When SrYSn6 (P4/mmm, #123) is calculated with PBE, the energy of formation is -0.42 eV/atom.
When LiAsF6 (Fm-3m) is calculated with r2SCAN+rVV10, the energy of formation is -2.60 eV/atom.